Computed values

r2SCAN run on tetragonal BaCo2P2 (space group I4/mmm) finished: Vzz(Ba) = -10.9 ×10²¹ V/m², Ba quadrupolar asymmetry parameter ηQ = 0.00, Ba quadrupolar coupling constant CQ (absolute value) = 62.4 MHz, highest nuclear quadrupole resonance frequency of barium = 31.2 MHz, Vzz(Co) = -1.80 ×10²¹ V/m², Co quadrupolar asymmetry parameter ηQ = 0.00